Hf3As2S3 (P-62m), neutral As_S center, 24-atom cell, from the pure elements | DFT-PBE (remark: doubtful: it includes the strain energy of another functional's geometry) | formation energy 1.98 eV
InAlO3 (C2/m), (1 0 0) surface, 18.9 Å film | DFT-PBE | electron affinity 4.11 eV
NbW (Cmme), (110) surface, 9.2 Å film | DFT-PBE | work function 3.96 eV
Tl2O (R-3m), sheet, 1 layer | PBE+D4 (remark: doubtful: it includes the strain energy of another functional's geometry) | formation energy -0.48 eV per atom
MnNiP (Pnma) | DFT-PBE | lattice constant a 5.870 Å | lattice constant b 3.438 Å | lattice constant c 6.762 Å | density 7.039 g/cm³ | mean distance to the nearest neighbour 2.241 Å | shortest distance between two atoms 2.182 Å
SnGe3SSe3 (Pm), neutral Sn_Se center (next to 3 Ge), 32-atom cell, from the pure elements | MACE-MPA-0 (machine-learned potential) (remark: doubtful: it includes the strain energy of another functional's geometry) | formation energy 1.62 eV
tetragonal MoGe2, Ti_Mo center, under +1% of biaxial strain in the (001) plane, 1 in 9 | optB88-vdW (remark: doubtful: it includes the strain energy of another functional's geometry) | substitution energy -0.64 eV
InGa2ScN4 (P3m1), (11-20) surface, 8.4 Å film | DFT (LDA) (remark: doubtful: it includes the strain energy of another functional's geometry) | surface energy 1.59 J/m²
Cu2O (Pn-3m) | DFT-PBE | calculated smallest direct gap 0.612 eV; vs lab value: band gap 2.17 eV (300 K, direct)
YInGa2Al4O12 (R3) | DFT-PBE | calculated band gap 2.81 eV
hexagonal ReB2 (P63/mmc), Ga substituting for B, 1 in 16 | AM05 | density of states within about 0.4 eV of the Fermi level 0.219 states/eV per atom
orthorhombic ZnGeN2, (1 0 0) surface, 13.8 Å film | PBE+D3(BJ) (remark: doubtful: it includes the strain energy of another functional's geometry) | surface energy 1.89 J/m²
Al4PAsSb2 (R3m), (11-20) surface, 10.5 Å film | DFT-PBE | ionization energy 4.98 eV
rock-salt NaF, (0 0 1) surface, 6.8 Å film | HSE06@PBE | calculated band gap 7.80 eV; vs lab value: bulk NaF (rock-salt, Fm-3m): band gap 12.0 eV (approximate)
MgHg2 (I4/mmm), (0 0 1) surface, 8.8 Å film | DFT-PBE | work function 4.13 eV
Mn2PAsS6, neutral V_Mn center in a sheet, 30-atom cell | DFT-PBE (remark: doubtful) | work function 5.17 eV